Calculated properties

Q: What does RPBE//r2SCAN+rVV10 give for the etch reaction ZnCl2(s) + SMe2(g) → ZnCl2(SMe2)(g) of crystalline ZnCl2 (Pna21) (remark: only r2SCAN+rVV10 has a lab check's verdict)?
A: The overall energy of reaction per atom etched is -0.01 eV.

Task: estimate the r2SCAN+rVV10 result for the reaction Al* + 3 F* + CH3COOH(g) → Al vacancy + AlF2(CH3COO)(g) + HF(g) at a top Al atom (originally bonded to 6 F) on α-AlF3(01-12) at its sixfold site (1.92 nm² cell) (remark: this method missed its lab check on which materials etch).
Answer: overall energy of reaction per atom etched 5.26 eV

Q: What does rev-vdW-DF2//r2SCAN+rVV10 give for the reaction Hf* + 4 F* + 2 N2H4(g) → Hf vacancy + HfF4(N2H4)2(g) at a top Hf atom (originally bonded to 6 F) on (100) HfF4 (1.52 nm² cell) (remark: not checked against measurements)?
A: The overall energy of reaction per atom etched is 0.62 eV.

Q: What does ωB97M-V//r2SCAN+rVV10 give for the reaction Pb* + 2 F* + 2 C2H6(g) → Pb vacancy + Pb(C2H5)2(g) + 2 HF(g) at a top Pb atom (originally bonded to 7 F) on β-PbF2 (111) surface (1.35 nm² cell) (remark: r2SCAN+rVV10 missed its lab check on which materials etch; may include a rearrangement of the surface; the vacancy's form may be peculiar to r2SCAN+rVV10)?
A: The overall energy of reaction per atom etched is 5.93 eV.

Task: estimate the RPBE//r2SCAN+rVV10 result for the reaction Ba* + 2 F* + 2 H2(g) → Ba vacancy + BaH2(g) + 2 HF(g) at a top Ba atom (originally bonded to 7 F) on (111) BaF2 (1.48 nm² cell) (remark: r2SCAN+rVV10 missed its lab check on which materials etch).
Answer: overall energy of reaction per atom etched 8.95 eV

Task: estimate the rev-vdW-DF2//r2SCAN+rVV10 result for the reaction Zr* + 4 F* + 4 CH3SH(g) → Zr vacancy + Zr(SCH3)4(g) + 4 HF(g) at a top Zr atom (originally bonded to 6 F; already out on the surface, 6.4 Å from its lattice site) on F-covered monoclinic ZrO2(-111), 18.0 F atoms/nm² (in a rebuilt form of the surface, 1.33 nm² cell) (remark: r2SCAN+rVV10 missed its lab check on which materials etch; the surface has many rebuilt forms, and lower ones may exist; the surface is metastable, as it has a lower form).
Answer: overall energy of reaction per atom etched 5.58 eV

Task: estimate the HSE06-D3(BJ)//r2SCAN+rVV10 result for the reaction Mg* + 2 Cl* + Hdmae(g) → Mg vacancy + MgCl(dmae)(g) + HCl(g) (dmae = 2-dimethylaminoethoxide) at a top Mg atom (originally bonded to 5 Cl) on (10-14) MgCl2 (1.56 nm² cell) (remark: r2SCAN+rVV10 missed its lab check on which materials etch).
Answer: overall energy of reaction per atom etched 3.49 eV

Task: estimate the RPBE//r2SCAN+rVV10 result for the reaction Sn* + 4 F* + 4 H2(g) → Sn vacancy + SnH4(g) + 4 HF(g) at a top Sn atom (originally bonded to 6 F) on SnF4(001) (1.65 nm² cell) (remark: r2SCAN+rVV10 missed its lab check on which materials etch).
Answer: overall energy of reaction per atom etched 2.66 eV

Q: What does ωB97M-V//r2SCAN+rVV10 give for the reaction Ni* + 2 F* + 2 HNMe2(g) → Ni vacancy + Ni(NMe2)2(g) + 2 HF(g) at a top Ni atom (originally bonded to 5 F) on (110) NiF2 (1.20 nm² cell) (remark: r2SCAN+rVV10 missed its lab check on which materials etch; its electronic state is in doubt)?
A: The overall energy of reaction per atom etched is 6.68 eV.

Q: What does r2SCAN+rVV10 give for the etch reaction Ni(s) + 2 CH3COOH(g) → Ni(CH3COO)2(g) + H2(g) of bulk-phase Ni (Fm-3m) (remark: a structure isn't fully relaxed; another spin state is close in energy)?
A: The overall energy of reaction per atom etched is 1.25 eV.

Q: What does ωB97M-V//r2SCAN+rVV10 give for the reaction Fe* + 3 F* + Hhfac(g) → Fe vacancy + FeF2(hfac)(g) + HF(g) at a top Fe atom (originally bonded to 5 F) on 5-fold site on the FeF3(01-12) surface (1.33 nm² cell) (remark: r2SCAN+rVV10 missed its lab check on which materials etch)?
A: The overall energy of reaction per atom etched is 4.05 eV.

Q: What does rev-vdW-DF2//r2SCAN+rVV10 give for the etch reaction CuCl(s) + 2 PEt3(g) → CuCl(PEt3)2(g) of crystalline CuCl (F-43m) (remark: only r2SCAN+rVV10 has a lab check's verdict)?
A: The overall energy of reaction per atom etched is -1.07 eV.

Q: What does rev-vdW-DF2//r2SCAN+rVV10 give for the reaction Sn* + 4 F* + 2 CH3OH(g) → Sn vacancy + SnF2(OCH3)2(g) + 2 HF(g) at a top Sn atom (originally bonded to 5 O and 1 F) on fluorinated (110) face of rutile-phase SnO2 carrying 9.3 fluorine atoms per square nanometer (1.29 nm² cell) (remark: r2SCAN+rVV10 missed its lab check on which materials etch; its electronic state is in doubt; sensitive to the slab's thickness)?
A: The overall energy of reaction per atom etched is 5.10 eV.

Task: estimate the ωB97M-V//r2SCAN+rVV10 result for the reaction Zn* + 2 F* + 2 CH4(g) → Zn vacancy + Zn(CH3)2(g) + 2 HF(g) at a top Zn atom (originally bonded to 5 F) on (101) ZnF2 (1.32 nm² cell) (remark: r2SCAN+rVV10 missed its lab check on which materials etch).
Answer: overall energy of reaction per atom etched 5.30 eV

Q: What does HSE06-D3(BJ)//r2SCAN+rVV10 give for the reaction Ga* + 3 F* + 2 HCOOH(g) → Ga vacancy + GaF(HCOO)2(g) + 2 HF(g) at a top Ga atom (originally bonded to 6 F) on sixfold-coordinated site on GaF3(01-12) (2.01 nm² cell) (remark: r2SCAN+rVV10 missed its lab check on which materials etch)?
A: The overall energy of reaction per atom etched is 3.57 eV.

Q: What does r2SCAN+rVV10 give for the etch reaction LaCl3(s) + 2 HBr(g) → LaClBr2(g) + 2 HCl(g) of crystalline LaCl3 (P63/m)?
A: The overall energy of reaction per atom etched is 3.37 eV.

Task: estimate the r2SCAN+rVV10 result for the reaction Sr* + 2 F* + 2 C2H6(g) → Sr vacancy + Sr(C2H5)2(g) + 2 HF(g) at a top Sr atom (originally bonded to 7 F) on SrF2(111) (1.29 nm² cell) (remark: this method missed its lab check on which materials etch).
Answer: overall energy of reaction per atom etched 12.59 eV

Q: What does rev-vdW-DF2//r2SCAN+rVV10 give for the reaction Mg* + 2 F* + 2 CH3SH(g) → Mg vacancy + Mg(SCH3)2(g) + 2 HF(g) at a top Mg atom (originally bonded to 5 F) on (110) MgF2 (1.58 nm² cell) (remark: r2SCAN+rVV10 missed its lab check on which materials etch)?
A: The overall energy of reaction per atom etched is 6.86 eV.

Task: estimate the HSE06-D3(BJ)//r2SCAN+rVV10 result for the reaction Co* + 2 F* + 2 Sn(acac)2(g) → Co vacancy + Co(acac)2(g) + 2 SnF(acac)(g) at a top Co atom (originally bonded to 5 F) on (110) CoF2 (1.25 nm² cell) (remark: r2SCAN+rVV10 missed its lab check on which materials etch; another spin state is close in energy).
Answer: overall energy of reaction per atom etched 2.17 eV

Task: estimate the RPBE//r2SCAN+rVV10 result for the etch reaction TiO2(s) + 4 Htfac(g) → Ti(tfac)4(g) + 2 H2O(g) (tfac = trifluoroacetylacetonate) of bulk TiO2 (P42/mnm) (remark: only r2SCAN+rVV10 has a lab check's verdict).
Answer: overall energy of reaction per atom etched 1.01 eV

Task: estimate the r2SCAN+rVV10 result for the reaction Mn* + 2 Cl* + 2 HBr(g) → Mn vacancy + MnBr2(g) + 2 HCl(g) at a top Mn atom (originally bonded to 5 Cl) on (10-14) MnCl2 (1.58 nm² cell) (remark: this method missed its lab check on which materials etch).
Answer: overall energy of reaction per atom etched 2.60 eV

Task: estimate the HSE06-D3(BJ)//r2SCAN+rVV10 result for the reaction Si* + 4 CH3OH(g) → Si vacancy holding 4 H + Si(OCH3)4(g) at a top Si atom (originally bonded to 4 O) on amorphous SiO2 with 1.4 free OH per nm² (1.45 nm² cell) (remark: r2SCAN+rVV10 missed its lab check on which materials etch; a state may be metastable; another Si also takes a fifth neighbour, which the equation doesn't show; one patch of a glass that a learned potential made; the site is in a strained three-membered ring; the surface is metastable, as it has a lower form).
Answer: overall energy of reaction per atom etched -2.43 eV

Task: estimate the rev-vdW-DF2//r2SCAN+rVV10 result for the reaction Sc* + 3 F* + 2 Ga(NMe2)3(g) → Sc vacancy + ScF(NMe2)2(g) + 2 GaF(NMe2)2(g) at a top Sc atom (originally bonded to 6 F) on sixfold-coordinated site on ScF3(100) (1.62 nm² cell) (remark: r2SCAN+rVV10 missed its lab check on which materials etch; includes a rearrangement of the surface; the vacancy's form may be peculiar to r2SCAN+rVV10).
Answer: overall energy of reaction per atom etched 5.46 eV

Q: What does RPBE//r2SCAN+rVV10 give for the reaction Cu* + I* + CH4(g) → Cu vacancy + Cu(CH3)(g) + HI(g) at a top Cu atom (originally bonded to 3 I) on (110) CuI (1.52 nm² cell) (remark: r2SCAN+rVV10 missed its lab check on which materials etch; includes a rearrangement of the surface; the vacancy's form may be peculiar to r2SCAN+rVV10)?
A: The overall energy of reaction per atom etched is 3.48 eV.

Task: estimate the RPBE//r2SCAN+rVV10 result for the reaction In* + 3 F* + N2H4(g) → In vacancy + InF3(N2H4)(g) at a top In atom (originally bonded to 6 F) on (01-12) InF3 (1.17 nm² cell) (remark: not checked against measurements).
Answer: overall energy of reaction per atom etched 2.18 eV